Relaxed structures from a DFT study of Ge on Si's site at the Si core of the basal 30° Shockley partial in SiC (P63mc)

They can include metastable forms and reference structures, such as a clean host or a free molecule. Learned potentials proposed many of the starting structures, and made any amorphous part.

The defect in the dipole's cell (C448GeSi447, charge +2), relaxed in r2SCAN:
896
Lattice="19.1785 -20.1684 -0.681 18.2296 20.1684 0.7312 0 0 12.3107" pbc="T T T"
C 20.723 -0.311 0.03
Si 11.869 0.264 0.05
Si 17.146 0.312 0.04
Si 20.819 -2.201 0.145
C 15.399 -0.33 0.093
C 17.27 -17.957 0.183
Si 20.838 -17.333 0.189
C 20.887 -15.443 0.244
C 20.898 -5.353 0.248
Si 19.104 -4.73 0.234
C 19.057 -2.833 0.166
C 24.439 -2.793 0.203
Si 15.492 -2.219 0.198
Si 26.218 -2.171 0.236
C 15.553 -15.433 0.279
Si 19.117 -14.808 0.254
C 19.141 -12.914 0.288
C 24.502 -12.929 0.312
Si 15.589 -12.284 0.322
Si 20.927 -12.291 0.289
C 15.592 -10.403 0.324
C 20.932 -10.399 0.302
Si 17.37 -9.771 0.302
Si 22.714 -9.767 0.323
C 17.362 -7.879 0.286
C 22.706 -7.863 0.319
Si 15.582 -7.26 0.3
Si 20.917 -7.247 0.286
C 15.563 -5.375 0.275
Si 13.782 -4.755 0.314
Si 24.472 -4.705 0.285
C 13.744 -2.862 0.279
Si 10.25 -2.317 0.338
C 13.807 -12.902 0.362
C 10.257 -10.391 0.428
C 26.288 -10.406 0.383
Si 12.037 -9.771 0.376
Si 28.071 -9.776 0.448
C 12.033 -7.892 0.357
Si 10.253 -7.283 0.418
Si 26.282 -7.228 0.392
C 10.25 -5.413 0.423
C 26.278 -5.311 0.361
C 28.067 -7.859 0.472
Si 8.479 -4.783 0.496
Si 29.898 -4.719 0.542
C 8.487 -2.906 0.535
C 31.674 -5.355 0.589
C 29.96 -2.816 0.639
Si 4.999 -2.221 0.648
Si 8.667 0.247 0.591
C 3.22 -2.845 0.661
Si 31.761 -2.2 0.683
C 5.073 -0.328 0.746
C 31.848 -0.296 0.816
Si 3.326 0.312 0.772
Si 35.424 0.321 0.826
Si 30.136 0.388 0.875
C 3.425 2.202 0.869
Si 7.051 2.785 0.936
C 8.848 2.114 0.989
C 30.212 2.255 1.016
Si 33.749 2.85 0.951
C 7.09 4.683 0.994
Si 5.304 5.335 0.961
Si 7.112 7.855 1.039
Si 28.501 2.952 1.149
Si 10.699 5.294 1.122
Si 32.026 5.383 1.064
C 10.691 7.21 1.123
C 28.479 4.799 1.168
C 26.709 7.295 1.237
Si 12.473 7.849 1.205
Si 28.487 7.911 1.175
C 12.465 9.752 1.214
Si 24.925 10.403 1.23
C 24.929 12.281 1.224
Si 12.475 12.914 1.243
C 24.998 2.269 1.336
C 12.499 4.682 1.26
C 23.182 4.757 1.332
Si 16.076 5.349 1.331
Si 26.705 5.426 1.25
C 16.054 7.245 1.285
C 21.384 7.266 1.314
Si 17.827 7.877 1.307
Si 23.151 7.902 1.289
C 17.819 9.765 1.293
C 23.15 9.777 1.268
Si 14.25 10.386 1.26
Si 19.596 10.4 1.293
C 14.254 12.289 1.278
C 19.604 12.293 1.299
Si 17.828 12.914 1.306
Si 23.159 12.911 1.27
C 17.853 14.804 1.334
C 23.174 14.792 1.3
Si 16.083 15.435 1.331
Si 21.411 15.431 1.334
C 14.343 2.189 1.427
C 19.709 2.216 1.439
Si 12.525 2.784 1.357
Si 17.916 2.838 1.435
Si 23.208 2.878 1.388
C 17.867 4.726 1.364
Si 21.398 5.379 1.351
C 16.13 17.333 1.39
Si 17.925 17.962 1.409
Si 19.807 0.322 1.549
Si 25.091 0.395 1.489
C 18 19.858 1.487
C 18.064 -0.322 1.584
C 23.38 -0.294 1.557
Si 14.453 0.298 1.605
C 19.931 -17.96 1.713
Si 18.172 -17.327 1.73
C 16.396 -2.846 1.737
C 21.735 -2.82 1.706
Si 18.15 -2.211 1.693
Si 23.502 -2.189 1.708
C 12.665 -0.352 1.698
C 18.216 -15.439 1.787
Si 16.452 -14.801 1.818
Si 21.795 -14.816 1.793
C 21.819 -12.917 1.826
Si 18.254 -12.288 1.832
Si 23.607 -12.298 1.849
C 18.26 -10.401 1.839
Si 20.039 -9.769 1.838
C 14.694 -7.88 1.848
C 20.031 -7.872 1.826
Si 18.247 -7.253 1.818
C 18.226 -5.364 1.784
C 23.582 -5.336 1.823
Si 16.441 -4.739 1.796
Si 21.78 -4.721 1.781
C 27.194 -2.743 1.833
Si 12.829 -2.234 1.81
C 16.471 -12.912 1.851
Si 12.926 -12.271 1.912
C 12.927 -10.398 1.906
C 23.609 -10.399 1.868
Si 14.703 -9.769 1.866
Si 25.393 -9.769 1.913
C 25.387 -7.854 1.92
Si 12.913 -7.264 1.884
Si 23.596 -7.238 1.862
C 12.895 -5.379 1.869
Si 11.114 -4.756 1.945
Si 27.186 -4.685 1.908
Si 9.364 -9.77 1.976
C 9.362 -7.898 1.963
Si 7.589 -7.273 2.023
Si 28.966 -7.238 2.03
C 7.598 -5.4 2.045
C 28.972 -5.327 2.046
C 11.068 -2.832 1.952
Si 5.839 -4.749 2.104
Si 7.666 -2.259 2.116
Si 29.022 -2.189 2.131
Si 32.585 -4.728 2.15
C 5.876 -2.856 2.161
C 32.635 -2.824 2.216
Si 2.35 -2.209 2.211
C 7.827 -0.368 2.195
Si 34.437 -2.204 2.256
C 2.418 -0.314 2.288
C 34.51 -0.306 2.35
Si 0.669 0.319 2.308
Si 6.026 0.286 2.275
C 29.153 -0.272 2.353
Si 32.761 0.336 2.378
C 6.126 2.174 2.442
Si 4.346 2.818 2.426
C 32.845 2.221 2.484
C 4.395 4.712 2.484
Si 9.782 2.725 2.619
Si 31.109 2.879 2.558
C 9.792 4.644 2.625
C 31.126 4.756 2.609
Si 8.002 5.306 2.558
C 8.008 7.219 2.583
C 27.593 2.337 2.711
Si 29.373 5.421 2.693
C 29.374 7.291 2.702
Si 9.793 7.844 2.651
C 9.787 9.752 2.677
Si 11.57 10.386 2.743
Si 27.605 0.542 2.759
C 25.825 4.794 2.811
Si 13.396 5.327 2.801
C 13.377 7.23 2.76
C 24.043 7.284 2.827
Si 15.154 7.864 2.812
Si 25.815 7.91 2.782
C 15.144 9.758 2.806
C 20.486 9.771 2.831
C 25.815 9.778 2.761
Si 16.926 10.393 2.829
Si 22.261 10.406 2.812
C 11.569 12.298 2.767
C 16.932 12.291 2.84
C 22.268 12.291 2.811
Si 15.154 12.912 2.826
Si 20.496 12.916 2.838
C 11.609 2.135 2.898
C 22.357 2.231 2.946
Si 25.819 2.938 2.854
C 15.193 4.713 2.871
C 20.528 4.737 2.902
Si 18.742 5.363 2.896
Si 24.045 5.407 2.856
C 18.722 7.255 2.853
Si 20.491 7.888 2.85
C 15.178 14.807 2.855
C 20.517 14.802 2.867
Si 18.751 15.435 2.883
C 18.795 17.329 2.938
C 17.041 2.205 2.983
Si 15.239 2.823 2.955
Si 20.57 2.851 2.965
C 15.407 -0.335 3.137
C 20.707 -0.312 3.105
C 26.039 -0.268 3.082
Si 17.151 0.311 3.097
Si 22.445 0.339 3.07
C 19.052 -2.834 3.246
Si 20.812 -2.202 3.224
C 17.269 -17.956 3.258
Si 20.839 -17.333 3.265
C 20.888 -15.443 3.321
Si 19.117 -14.808 3.331
C 15.564 -5.376 3.349
C 20.896 -5.354 3.325
Si 19.102 -4.731 3.313
C 13.744 -2.867 3.335
C 24.443 -2.795 3.279
Si 15.492 -2.223 3.263
Si 26.225 -2.168 3.316
Si 11.794 0.254 3.298
C 15.553 -15.432 3.355
C 13.806 -12.901 3.439
C 19.141 -12.914 3.365
C 24.499 -12.926 3.39
Si 15.588 -12.284 3.398
Si 20.927 -12.291 3.366
C 15.592 -10.402 3.399
C 20.932 -10.399 3.379
Si 17.37 -9.771 3.379
Si 22.713 -9.768 3.401
C 12.034 -7.892 3.434
C 17.362 -7.879 3.362
C 22.705 -7.865 3.397
Si 15.583 -7.26 3.377
Si 20.917 -7.248 3.364
C 26.279 -5.309 3.439
Si 13.783 -4.757 3.386
Si 24.473 -4.706 3.363
C 10.257 -10.389 3.505
C 26.288 -10.407 3.461
Si 12.037 -9.77 3.452
Si 28.071 -9.777 3.526
Si 10.253 -7.284 3.486
Si 26.283 -7.227 3.47
C 10.248 -5.415 3.493
C 28.066 -7.861 3.551
Si 8.477 -4.789 3.585
Si 29.891 -4.707 3.615
C 8.475 -2.917 3.646
Si 10.23 -2.316 3.599
C 31.668 -5.347 3.665
C 3.22 -2.844 3.733
C 29.922 -2.789 3.675
Si 5.001 -2.221 3.717
Si 31.745 -2.195 3.755
C 5.082 -0.327 3.789
Si 3.33 0.311 3.829
Si 8.595 0.261 3.841
C 31.831 -0.292 3.895
Si 35.423 0.323 3.901
C 3.428 2.201 3.943
Si 30.103 0.381 3.991
Si 7.037 2.801 4.021
Si 33.747 2.851 4.028
Si 5.301 5.34 4.04
C 8.813 2.137 4.085
C 30.198 2.254 4.094
C 7.083 4.693 4.073
Si 32.025 5.384 4.142
Si 7.112 7.854 4.117
C 10.22 -0.507 4.162
Si 28.481 2.952 4.249
C 28.48 4.806 4.243
Si 10.701 5.294 4.196
C 10.692 7.209 4.199
C 12.505 4.687 4.331
Si 26.706 5.428 4.33
C 26.708 7.298 4.315
Si 12.474 7.849 4.283
Si 28.486 7.913 4.251
C 12.465 9.751 4.292
C 23.15 9.778 4.346
Si 14.249 10.387 4.338
Si 24.925 10.404 4.307
C 24.93 12.283 4.301
Si 12.472 12.918 4.32
Si 23.159 12.911 4.345
C 24.988 2.26 4.414
Si 12.538 2.795 4.428
C 17.866 4.725 4.443
C 23.18 4.756 4.41
Si 16.075 5.348 4.409
Si 21.398 5.379 4.428
C 16.053 7.244 4.363
C 21.384 7.267 4.392
Si 17.827 7.877 4.385
Si 23.151 7.903 4.367
C 17.818 9.765 4.371
Si 19.596 10.4 4.371
C 14.252 12.291 4.356
C 19.604 12.293 4.377
Si 17.828 12.914 4.384
C 17.853 14.804 4.412
C 23.175 14.793 4.372
Si 16.084 15.436 4.409
Si 21.411 15.432 4.409
C 14.36 2.19 4.5
C 19.706 2.215 4.519
Si 17.913 2.836 4.514
Si 23.209 2.875 4.466
C 16.133 17.333 4.466
Si 17.926 17.963 4.487
C 23.348 -0.295 4.618
Si 19.797 0.32 4.628
Si 25.068 0.373 4.568
C 17.998 19.859 4.564
C 18.046 -0.321 4.664
Si 14.539 0.297 4.668
C 19.934 -17.961 4.79
Si 18.173 -17.328 4.807
C 16.384 -2.843 4.815
C 21.731 -2.824 4.781
Si 18.142 -2.21 4.771
Si 23.495 -2.186 4.78
C 12.85 -0.367 4.755
C 18.216 -15.44 4.864
Si 16.452 -14.801 4.895
Si 21.791 -14.813 4.871
C 16.47 -12.911 4.929
C 21.817 -12.915 4.904
Si 18.254 -12.288 4.909
Si 23.606 -12.298 4.927
C 18.259 -10.401 4.917
C 23.609 -10.399 4.947
Si 14.709 -9.774 4.944
Si 20.038 -9.77 4.916
C 14.706 -7.893 4.926
C 20.029 -7.873 4.904
Si 18.245 -7.253 4.896
Si 23.595 -7.239 4.939
C 12.928 -5.418 4.946
C 18.222 -5.364 4.862
C 23.58 -5.339 4.9
Si 16.435 -4.738 4.874
Si 21.779 -4.723 4.858
C 27.192 -2.741 4.911
Si 12.875 -2.261 4.884
Si 12.926 -12.267 4.989
C 12.928 -10.395 4.983
Si 25.393 -9.768 4.991
C 9.366 -7.89 5.041
C 25.386 -7.853 4.998
Si 12.931 -7.284 4.962
Si 11.154 -4.836 5.019
Si 27.186 -4.677 4.987
C 11.169 -3.008 5.022
Si 9.366 -9.766 5.054
Si 7.588 -7.275 5.102
Si 28.966 -7.236 5.106
C 7.59 -5.405 5.125
C 28.972 -5.323 5.12
Si 5.829 -4.755 5.182
Si 32.584 -4.727 5.226
C 5.844 -2.87 5.241
Si 7.603 -2.251 5.198
Si 29.017 -2.161 5.208
C 32.632 -2.825 5.284
Si 2.357 -2.209 5.288
Si 34.436 -2.203 5.328
C 7.615 -0.358 5.295
C 2.437 -0.314 5.364
C 34.515 -0.306 5.42
Si 0.677 0.318 5.384
Si 5.93 0.302 5.366
C 29.143 -0.257 5.476
Si 32.769 0.336 5.45
C 6.101 2.187 5.522
Si 4.335 2.83 5.506
C 32.845 2.222 5.558
Si 31.106 2.877 5.634
C 4.388 4.719 5.562
Si 8.004 5.306 5.634
Si 9.8 2.738 5.687
C 9.798 4.651 5.702
C 31.126 4.756 5.684
C 8.009 7.219 5.661
Si 9.794 7.843 5.729
C 27.586 2.376 5.783
Si 29.376 5.43 5.765
C 13.375 7.227 5.839
C 29.377 7.298 5.777
C 9.788 9.751 5.755
C 25.816 9.782 5.838
Si 11.57 10.387 5.821
C 11.569 12.299 5.845
C 10.245 -0.516 5.901
Si 25.829 2.941 5.918
C 25.82 4.801 5.887
Si 13.394 5.324 5.882
Si 24.045 5.409 5.933
C 18.722 7.255 5.931
C 24.042 7.287 5.904
Si 15.154 7.864 5.889
Si 20.492 7.888 5.928
Si 25.815 7.913 5.859
C 15.144 9.758 5.883
C 20.487 9.771 5.909
Si 16.925 10.393 5.906
Si 22.262 10.406 5.889
C 16.932 12.291 5.917
C 22.269 12.293 5.889
Si 15.154 12.912 5.904
Si 20.496 12.916 5.916
C 15.178 14.808 5.932
C 20.519 14.803 5.945
C 11.639 2.153 5.958
C 22.359 2.23 6.026
Si 15.236 2.822 6.036
Si 20.573 2.85 6.043
C 15.191 4.712 5.952
C 20.529 4.736 5.979
Si 18.743 5.362 5.973
Si 18.753 15.436 5.96
C 18.799 17.331 6.015
C 25.946 -0.287 6.089
Si 22.445 0.337 6.142
Si 27.581 0.558 6.139
C 17.039 2.205 6.066
C 15.4 -0.331 6.249
C 20.707 -0.314 6.184
Si 11.87 0.264 6.205
Si 17.148 0.311 6.196
C 17.27 -17.957 6.335
Si 20.837 -17.333 6.344
C 19.051 -2.835 6.321
Si 20.811 -2.204 6.299
C 15.553 -15.433 6.432
C 20.887 -15.443 6.399
Si 19.116 -14.808 6.409
C 19.14 -12.914 6.443
Si 20.926 -12.291 6.445
C 17.362 -7.879 6.442
Si 20.916 -7.248 6.442
C 15.563 -5.375 6.43
C 20.895 -5.356 6.403
Si 19.102 -4.731 6.389
Si 24.469 -4.707 6.439
C 13.744 -2.863 6.434
C 24.429 -2.804 6.353
Si 15.492 -2.219 6.354
Si 26.202 -2.152 6.37
C 13.806 -12.899 6.516
C 24.502 -12.929 6.467
Si 15.588 -12.283 6.477
C 15.593 -10.402 6.48
C 20.931 -10.399 6.458
C 26.288 -10.408 6.538
Si 12.038 -9.77 6.531
Si 17.37 -9.771 6.457
Si 22.713 -9.768 6.479
C 12.034 -7.891 6.513
C 22.705 -7.864 6.474
Si 15.583 -7.259 6.456
Si 26.283 -7.224 6.547
C 26.278 -5.306 6.516
Si 13.782 -4.755 6.469
Si 10.251 -2.318 6.494
C 10.258 -10.389 6.583
Si 28.071 -9.777 6.603
C 28.066 -7.861 6.627
Si 10.253 -7.283 6.574
C 10.25 -5.413 6.578
C 31.673 -5.35 6.742
Si 8.479 -4.783 6.651
Si 29.896 -4.708 6.686
C 8.487 -2.906 6.691
C 29.937 -2.8 6.732
Si 8.667 0.247 6.747
C 3.22 -2.845 6.817
Si 4.999 -2.222 6.803
Si 31.758 -2.196 6.826
C 5.073 -0.328 6.901
Si 3.325 0.312 6.927
C 31.875 -0.296 6.968
Si 35.423 0.322 6.976
Si 30.15 0.355 7.04
C 3.425 2.202 7.024
C 8.848 2.114 7.144
Si 7.051 2.785 7.091
Si 33.748 2.85 7.103
C 7.09 4.683 7.149
Si 5.304 5.335 7.117
C 30.203 2.248 7.168
Si 32.025 5.385 7.217
Si 7.112 7.854 7.194
Si 28.487 2.984 7.298
C 28.49 4.831 7.319
Si 10.699 5.293 7.277
C 10.691 7.209 7.278
Si 28.487 7.912 7.329
C 12.499 4.682 7.415
Si 26.709 5.431 7.402
C 16.054 7.245 7.44
C 26.708 7.301 7.391
Si 12.473 7.849 7.36
Si 23.151 7.902 7.445
C 12.465 9.752 7.369
C 17.819 9.765 7.448
C 23.15 9.778 7.424
Si 14.249 10.387 7.415
Si 19.596 10.4 7.449
Si 24.926 10.404 7.386
C 14.253 12.29 7.433
C 24.929 12.282 7.38
Si 12.474 12.917 7.398
Si 23.159 12.911 7.425
C 25 2.254 7.489
Si 12.525 2.784 7.512
Si 23.218 2.872 7.543
C 17.867 4.726 7.52
C 23.183 4.754 7.488
Si 16.077 5.349 7.487
Si 21.4 5.377 7.506
C 21.385 7.266 7.47
Si 17.827 7.877 7.462
C 19.604 12.293 7.454
Si 17.829 12.914 7.461
C 17.853 14.805 7.489
C 23.174 14.792 7.455
Si 16.084 15.436 7.485
Si 21.411 15.432 7.489
C 16.133 17.334 7.54
Si 25.067 0.36 7.626
C 14.343 2.189 7.583
C 19.71 2.215 7.597
Si 17.916 2.838 7.592
Si 17.926 17.963 7.562
C 18 19.859 7.639
C 18.065 -0.322 7.743
C 23.349 -0.299 7.71
Si 19.808 0.321 7.708
Si 18.15 -2.211 7.849
Si 14.454 0.298 7.761
C 19.93 -17.96 7.868
Si 18.171 -17.328 7.885
C 18.215 -15.44 7.942
Si 21.794 -14.817 7.948
C 18.226 -5.365 7.94
Si 21.778 -4.723 7.936
C 16.396 -2.846 7.893
C 21.728 -2.825 7.859
Si 23.492 -2.19 7.856
C 12.666 -0.352 7.853
Si 16.451 -14.802 7.972
C 16.471 -12.912 8.007
C 21.818 -12.918 7.981
Si 18.254 -12.289 7.987
Si 23.607 -12.298 8.004
C 18.26 -10.402 7.994
C 23.609 -10.399 8.024
Si 14.704 -9.768 8.022
Si 20.039 -9.769 7.994
C 14.695 -7.88 8.004
C 20.03 -7.872 7.982
Si 12.914 -7.263 8.04
Si 18.247 -7.253 7.974
Si 23.595 -7.239 8.017
C 12.895 -5.379 8.024
C 23.579 -5.339 7.978
Si 16.44 -4.739 7.952
C 27.205 -2.723 7.978
Si 12.829 -2.234 7.966
Si 12.927 -12.268 8.068
C 12.928 -10.396 8.061
Si 9.364 -9.771 8.132
Si 25.393 -9.769 8.068
C 9.363 -7.898 8.118
C 25.386 -7.855 8.074
Si 11.114 -4.756 8.1
Si 27.19 -4.67 8.059
C 11.068 -2.832 8.107
Si 7.59 -7.274 8.178
Si 28.966 -7.237 8.181
C 7.598 -5.4 8.201
C 28.974 -5.327 8.193
Si 5.839 -4.749 8.259
Si 32.587 -4.73 8.303
C 5.876 -2.856 8.317
Si 7.666 -2.259 8.272
Si 29.055 -2.171 8.266
C 32.641 -2.827 8.36
Si 2.349 -2.209 8.366
Si 34.441 -2.204 8.405
C 7.827 -0.368 8.35
C 2.417 -0.314 8.443
Si 6.026 0.286 8.43
C 34.525 -0.307 8.504
Si 0.667 0.318 8.463
Si 32.778 0.332 8.531
Si 27.645 0.553 8.519
C 29.279 -0.294 8.579
C 6.125 2.173 8.598
C 32.85 2.221 8.636
Si 4.345 2.818 8.581
C 4.394 4.712 8.639
Si 31.111 2.879 8.701
Si 8.002 5.306 8.713
C 8.009 7.219 8.738
Si 9.782 2.725 8.775
C 9.792 4.644 8.78
C 31.129 4.758 8.761
Si 29.377 5.431 8.845
Si 9.793 7.844 8.806
C 9.787 9.753 8.832
C 27.625 2.372 8.864
C 13.377 7.229 8.915
C 29.377 7.299 8.86
Si 25.816 7.911 8.937
C 25.816 9.779 8.917
Si 11.57 10.386 8.898
C 11.57 12.297 8.922
Si 25.854 2.932 8.988
C 15.193 4.713 9.026
C 25.829 4.795 8.961
Si 13.396 5.327 8.956
Si 24.051 5.405 9.008
C 18.722 7.255 9.009
C 24.044 7.284 8.982
Si 15.155 7.864 8.967
Si 20.492 7.887 9.005
C 15.145 9.758 8.96
C 20.486 9.771 8.987
Si 16.926 10.393 8.984
Si 22.261 10.405 8.967
C 16.933 12.29 8.995
C 22.268 12.291 8.967
Si 15.155 12.911 8.981
Si 20.496 12.916 8.994
C 15.18 14.806 9.009
C 20.517 14.802 9.023
Si 18.75 15.435 9.038
C 11.608 2.135 9.054
C 17.041 2.205 9.139
C 22.363 2.23 9.103
Si 15.239 2.823 9.111
Si 20.574 2.85 9.121
C 20.53 4.736 9.057
Si 18.744 5.362 9.051
C 18.794 17.33 9.093
C 26.073 -0.247 9.196
Si 22.454 0.339 9.227
C 15.408 -0.334 9.294
C 20.714 -0.312 9.271
Si 17.152 0.311 9.255
C 17.27 -17.958 9.415
Si 20.838 -17.334 9.42
C 19.054 -2.834 9.403
C 24.441 -2.791 9.422
Si 15.492 -2.222 9.419
Si 20.815 -2.203 9.38
Si 26.22 -2.14 9.44
C 15.553 -15.433 9.511
C 20.888 -15.443 9.477
Si 19.117 -14.809 9.487
C 19.141 -12.914 9.52
C 24.5 -12.926 9.545
Si 20.927 -12.291 9.522
C 20.932 -10.399 9.535
Si 17.37 -9.771 9.534
C 17.362 -7.879 9.518
Si 15.583 -7.26 9.533
Si 20.917 -7.247 9.52
C 15.564 -5.376 9.505
C 20.897 -5.354 9.483
Si 13.783 -4.757 9.542
Si 19.103 -4.73 9.469
Si 24.474 -4.701 9.512
C 13.745 -2.867 9.491
Si 11.794 0.254 9.454
C 13.806 -12.901 9.595
Si 15.588 -12.284 9.554
C 15.593 -10.403 9.554
C 26.288 -10.407 9.616
Si 12.038 -9.771 9.607
Si 22.713 -9.768 9.557
C 12.034 -7.892 9.59
C 22.705 -7.864 9.553
Si 10.253 -7.284 9.642
Si 26.283 -7.226 9.62
C 10.248 -5.416 9.648
C 26.278 -5.31 9.586
C 10.257 -10.389 9.663
Si 28.071 -9.776 9.681
C 28.067 -7.858 9.705
Si 8.477 -4.789 9.74
C 31.678 -5.359 9.819
Si 29.902 -4.726 9.757
C 8.475 -2.917 9.801
C 29.969 -2.833 9.771
Si 10.23 -2.316 9.754
C 3.22 -2.844 9.888
Si 5.001 -2.221 9.872
Si 31.767 -2.198 9.901
C 5.082 -0.327 9.944
Si 3.329 0.311 9.985
Si 8.595 0.261 9.996
C 31.878 -0.297 10.061
Si 35.426 0.321 10.059
Si 30.158 0.375 10.094
C 3.427 2.201 10.099
C 8.813 2.137 10.241
C 30.223 2.254 10.245
Si 7.037 2.801 10.176
Si 33.749 2.85 10.181
C 7.083 4.693 10.229
Si 5.301 5.34 10.195
C 10.22 -0.507 10.317
Si 32.026 5.384 10.295
Si 7.112 7.855 10.272
Si 28.508 2.955 10.361
C 28.488 4.809 10.402
Si 10.701 5.294 10.351
C 10.692 7.21 10.354
Si 12.474 7.849 10.438
Si 28.487 7.912 10.409
C 12.466 9.752 10.447
C 12.505 4.687 10.486
Si 26.711 5.426 10.478
C 16.053 7.244 10.518
C 21.385 7.266 10.547
C 26.71 7.296 10.47
Si 17.827 7.876 10.54
Si 23.152 7.902 10.521
C 17.819 9.765 10.526
C 23.15 9.778 10.501
Si 14.25 10.385 10.493
Si 19.596 10.4 10.527
Si 24.926 10.404 10.462
C 14.256 12.287 10.511
C 19.604 12.292 10.532
C 24.93 12.282 10.456
Si 12.477 12.912 10.475
Si 17.829 12.914 10.539
Si 23.159 12.911 10.501
C 23.174 14.793 10.528
C 25.006 2.271 10.563
Si 12.537 2.795 10.583
Si 23.217 2.877 10.617
C 17.866 4.724 10.598
C 23.184 4.756 10.564
Si 16.075 5.348 10.565
Si 21.401 5.378 10.583
C 17.853 14.804 10.568
Si 16.084 15.435 10.564
Si 21.411 15.432 10.565
C 16.131 17.333 10.622
Si 17.925 17.962 10.643
Si 25.115 0.396 10.679
C 14.36 2.191 10.655
C 19.708 2.215 10.674
Si 17.914 2.836 10.669
C 18 19.858 10.722
C 18.049 -0.32 10.823
C 23.396 -0.292 10.788
Si 14.538 0.297 10.824
Si 19.801 0.321 10.787
C 19.934 -17.961 10.946
C 21.741 -2.819 10.937
Si 18.144 -2.21 10.928
Si 23.509 -2.187 10.933
C 12.849 -0.367 10.91
Si 18.173 -17.329 10.963
C 18.216 -15.44 11.02
Si 21.791 -14.813 11.027
C 18.223 -5.363 11.018
Si 16.436 -4.737 11.03
Si 21.783 -4.72 11.013
C 16.386 -2.842 10.972
Si 12.874 -2.261 11.039
Si 16.452 -14.802 11.051
C 16.471 -12.911 11.085
C 21.817 -12.915 11.059
Si 12.926 -12.27 11.146
Si 18.254 -12.289 11.065
Si 23.607 -12.298 11.082
C 12.928 -10.397 11.139
C 18.259 -10.401 11.072
C 23.609 -10.399 11.102
Si 14.708 -9.775 11.099
Si 20.039 -9.769 11.071
Si 25.393 -9.768 11.145
C 14.705 -7.893 11.081
C 20.029 -7.872 11.06
Si 12.93 -7.284 11.117
Si 18.245 -7.253 11.052
Si 23.597 -7.237 11.094
C 12.928 -5.418 11.102
C 23.584 -5.334 11.055
Si 27.175 -4.687 11.134
C 27.13 -2.758 11.051
Si 9.365 -9.766 11.21
C 9.365 -7.89 11.197
C 25.387 -7.853 11.152
Si 11.154 -4.836 11.174
C 11.169 -3.008 11.177
Si 7.588 -7.275 11.257
Si 28.966 -7.233 11.261
C 7.59 -5.405 11.281
C 28.973 -5.315 11.275
Si 5.829 -4.755 11.338
Ge 29.021 -2.183 11.344
Si 32.585 -4.732 11.382
C 5.844 -2.87 11.396
C 32.631 -2.829 11.445
Si 7.603 -2.251 11.354
Si 2.356 -2.209 11.444
Si 34.437 -2.205 11.487
C 7.615 -0.358 11.45
C 2.437 -0.314 11.52
Si 0.677 0.317 11.541
Si 5.929 0.302 11.521
C 34.522 -0.308 11.586
C 29.191 -0.211 11.595
Si 32.779 0.333 11.609
C 6.101 2.187 11.678
C 32.852 2.22 11.718
Si 4.335 2.83 11.661
C 4.388 4.719 11.717
Si 9.8 2.738 11.842
Si 31.117 2.88 11.779
C 31.129 4.756 11.842
Si 8.004 5.307 11.79
C 8.009 7.22 11.816
Si 27.615 0.562 11.91
C 27.598 2.352 11.934
C 9.798 4.651 11.857
Si 29.376 5.423 11.922
C 29.376 7.292 11.938
Si 9.794 7.843 11.884
C 9.788 9.752 11.91
C 25.826 4.797 12.042
Si 13.393 5.324 12.037
C 13.375 7.227 11.994
Si 15.154 7.863 12.045
Si 25.817 7.91 12.014
C 15.145 9.757 12.039
C 25.817 9.78 11.994
Si 11.57 10.386 11.976
Si 22.262 10.406 12.045
C 11.57 12.298 12
C 22.269 12.293 12.044
C 10.245 -0.516 12.056
C 11.639 2.153 12.113
Si 25.825 2.944 12.075
C 15.191 4.712 12.107
C 20.53 4.736 12.134
Si 18.744 5.362 12.128
Si 24.047 5.408 12.086
C 18.723 7.255 12.086
C 24.044 7.285 12.059
Si 20.492 7.888 12.083
C 20.487 9.771 12.064
Si 16.926 10.393 12.062
C 16.932 12.29 12.073
Si 15.155 12.911 12.059
Si 20.496 12.916 12.071
C 15.179 14.806 12.088
C 20.518 14.803 12.1
Si 18.752 15.435 12.116
C 17.038 2.206 12.221
C 22.365 2.231 12.178
Si 15.235 2.823 12.191
Si 20.574 2.85 12.197
C 18.798 17.331 12.171
C 26.069 -0.262 12.322
Si 22.466 0.341 12.3
